| Crystal | Symmetry | Case | Method | Remark | Energy measured from that of the P3m1 ordering with an unlike-pair fraction of 40% [meV per atom] |
|---|---|---|---|---|---|
| Sc2InGaN4 | P3m1 | P3m1 order with 10% unlike pairs | DFT-PBEsol | doubtful: it includes the strain energy of another functional's geometry | -11.82 |
| InGaAl2P4 | P3m1 | ordered, space group P3m1, 30% unlike pairs | DFT-PBE | doubtful: it includes the strain energy of another functional's geometry | 0.201 |
| InY2AlN4 | P3m1 | ordered, space group P3m1, 10% unlike pairs | MACE-MPA-0 (machine-learned potential) | - | -0.398 |
| In2GaAlN4 | P3m1 | ordered, space group P3m1, 10% unlike pairs | DFT-PBE | doubtful: it includes the strain energy of another functional's geometry | 0.087 |
| Cd4S2SeTe | P3m1 | ordered, space group P3m1, 30% unlike pairs | MACE-MPA-0 (machine-learned potential) | - | 1.173 |